Calculated properties

r²SCAN + transition-state theory with r²SCAN vibrations gives tetragonal Mo5Si3 in #140 (0.2 at.% Mo-rich) (remark: this method missed its lab check on diffusion in compounds; a lower path may exist) a Arrhenius activation energy at 300 °C of the net-transport (not tracer) diffusivity of Mo (along c) of 3.66 eV, a log10 of the net-transport (not tracer) diffusivity of Mo in cm²/s at 100 °C (along c) of -49.6, a log10 of the net-transport (not tracer) diffusivity of Mo in cm²/s at 300 °C (along c) of -32.3, a log10 of the net-transport (not tracer) diffusivity of Mo in cm²/s at 400 °C (along c) of -27.5, a prefactor of the net-transport (not tracer) diffusivity of Mo (along c) of 0.7 cm²/s and an activation volume of the net-transport (not tracer) diffusivity of Mo (along c) of 0.60 atomic volumes.

PBEsol + transition-state theory with r²SCAN vibrations predicts that Mo3Al in Pm-3n (0.2 at.% excess Al) (remark: the same calculation in r2SCAN missed its lab check on diffusion in compounds; a lower path may exist) has a Arrhenius activation energy at 300 °C of the net-transport (not tracer) diffusivity of Mo of 4.46 eV, a log10 of the net-transport (not tracer) diffusivity of Mo in cm²/s at 100 °C of -62.0, a log10 of the net-transport (not tracer) diffusivity of Mo in cm²/s at 300 °C of -41.0 and a log10 of the net-transport (not tracer) diffusivity of Mo in cm²/s at 400 °C of -35.1.

r²SCAN + transition-state theory with r²SCAN vibrations gives Mo3Si in Pm-3n (0.2 at.% excess Mo) (remark: this method missed its lab check on diffusion in compounds; a lower path may exist) a Arrhenius activation energy at 300 °C of the net-transport (not tracer) diffusivity of Mo of 3.92 eV, a log10 of the net-transport (not tracer) diffusivity of Mo in cm²/s at 100 °C of -53.6, a log10 of the net-transport (not tracer) diffusivity of Mo in cm²/s at 300 °C of -35.1, a log10 of the net-transport (not tracer) diffusivity of Mo in cm²/s at 400 °C of -29.9, a prefactor of the net-transport (not tracer) diffusivity of Mo of 0.3 cm²/s and an activation volume of the net-transport (not tracer) diffusivity of Mo of 0.65 atomic volumes.